DFT results

DFT-r2SCAN predicts that the Al<sub>2</sub>O<sub>3</sub>/crystalline W<sub>3</sub>Pt interface, with 2 O/nm² at the interface (remark: a learned potential made the glass; this method failed its lab check) has an EWF of 4.475 eV.

DFT-r2SCAN gives crystalline Mo3TaC4 on amorphous ZrO2 with 7 O/nm² between them (remark: a learned potential made the glass; this method failed its lab check) an EWF of 4.390 eV.

DFT-r2SCAN predicts that the SiO<sub>2</sub>/Mn<sub>3</sub>Hf interface (remark: a learned potential made the glass) has an EWF of 3.940 eV, a metal work function after separation from the dielectric of 3.589 eV and an ideal work of separation with unrelaxed surfaces of 2.483 J/m².

DFT-r2SCAN predicts that the HfO<sub>2</sub>/Pt<sub>3</sub>Nb interface (remark: a learned potential made the glass; this method failed a lab check: effective work function on HfO₂) has an EWF of 4.563 eV.